HSE06 run on barium strontium tin oxide BaSr₃Sn₂O₈ (Amm2) finished: volume = 15.2 Å³ per atom
r2SCAN+D3(BJ) run on strontium titanium oxide SrTiO₃ (R-3), (10-11) facet, 8.9 Å thick film finished: electron affinity = 0.73 eV; vs measured: SrTiO3 (Pm-3m): electron affinity 3.9 eV
PBEsol run on lanthanum silver oxide LaAg₂O₄ (I4₁/a), V_La⁰, 28-atom host supercell, chemical potentials taken from the elemental phases finished: defect formation enthalpy ΔHf = 10.06 eV
LDA run on BiMgN₄SbZn (Pc) (remark: doubtful: it includes the strain energy of another functional's geometry) finished: formation energy = -0.20 eV per atom
HSE06 run on Mg5Zn4 (I4/mmm), Cd substituting for Zn, 1 in 12 finished: density of states within about 0.4 eV of the Fermi energy = 0.307 states/eV per atom
r2SCAN run on nickel gallium germanide Ni₂GaGe₂ (Pmmn) finished: volume = 13.9 Å³ per atom
r2SCAN run on CdHgMg₄S₄Se₂ (Pm) finished: ρ_calc = 3.897 g/cc, average nearest-neighbor distance = 2.499 angstrom, a-axis length = 7.138 angstrom, lattice parameter b = 4.126 angstrom, cell parameter along the c axis = 10.35 angstrom, ∠(a, c) of the conventional cell = 103.3 °
r2SCAN run on V2Rh3 (Immm) finished: a-axis length = 2.729 angstrom, lattice parameter b = 3.556 angstrom, cell parameter along the c axis = 13.95 angstrom, ρ_calc = 10.07 g/cc, average nearest-neighbor distance = 2.579 angstrom, smallest interatomic separation = 2.553 angstrom
HSE06 run on iridium copper oxide Ir₄Cu₃O₁₂ (Im-3), V_Cu⁰, 38-atom simulation cell (remark: doubtful: the run may have ended in a false, metastable or unconverged electronic or spin state) finished: density of states within about 0.4 eV of the Fermi energy = 0.318 states/eV per atom
HSE06 run on Ba2CaCdTi2Se8 (Pm) (remark: doubtful: it includes the strain energy of another functional's geometry) finished: energy of mixing ΔE_mix (reference states: BaCdTiSe₄ and BaCaTiSe₄, both in space group P21/m) = 20.76 meV atom⁻¹
r2SCAN run on cerium aluminum germanide CeAl₂Ge₂ (P-3m1), (11-20) facet, 8.5 Å thick film finished: density of states within about 0.2 eV of the Fermi energy = 0.651 states/eV per atom, highest spin moment of any atom = 1.136 Bohr magnetons
BEEF-vdW run on magnesium platinum gallium germanide Mg₃PtGa₃Ge₂ (P-62m), (10-10) facet, 17.5 Å thick film finished: density of states within about 0.2 eV of the Fermi energy = 0.286 states/eV per atom
r2SCAN run on AcLaS4 (Cm), (010) surface, 10.3 Å film finished: electron affinity = 2.71 eV
HLE16 run on Cd5HgTe6 (P1), Mn substituting for Cd (site 4 of 5), 1 in 10 finished: total spin magnetic moment of the cell = 5.003 Bohr magnetons, highest spin moment of any atom = 4.547 Bohr magnetons
rVV10 run on CdClI (P21/m), sheet, 1 layer finished: electron affinity = 3.97 eV
r2SCAN run on manganese iron boride MnFeB₂ (Amm2), Mn_Fe⁰, 24-atom simulation cell finished: density of states within about 0.4 eV of the Fermi energy = 0.343 states/eV per atom, near-EF spin polarization = -7.47 %, total spin magnetic moment of the cell = 26.58 Bohr magnetons, highest spin moment of any atom = 2.600 Bohr magnetons
PBEsol run on Nb₃Mo₂Ru intermetallic, (010)-oriented film, approx. thickness: 14 Å, orientation: {110} (parent cubic basis), substitution: Pt for outermost Ru finished: work function Φ = 4.50 eV
PET-OMAD-S (machine-learned potential) run on Sc3InN2 (P63/mmc) finished: C44 = 72.55 GPa, Poisson's ratio (Hill) = 0.221
r2SCAN+SOC run on ScPdAg intermetallic (Cmcm), (010) facet, 13.7 Å thick film finished: work function Φ = 4.13 eV
HSE06 run on VWRu₆ intermetallic (P-6m2) finished: density of states within about 0.4 eV of the Fermi energy = 0.958 states/eV per atom
rVV10 run on AuHTe (P-1), I_Te, 1-in-12 replacement finished: substitution energy = -0.04 eV
r2SCAN+D3(BJ) run on BaMg3La2 (P4/mmm), (101) surface, 11.4 Å film finished: density of states within about 0.2 eV of the Fermi energy = 1.158 states/eV per atom
r2SCAN run on MgIn₃Sn₂ intermetallic (Cmmm), (010) facet, 7.1 Å thick film finished: work function Φ = 4.11 eV
PBEsol run on thulium chromium oxide TmCrO₄ (I4₁/amd), (110) facet, 5.0 Å thick film finished: magnetization M = 0.17 μB/atom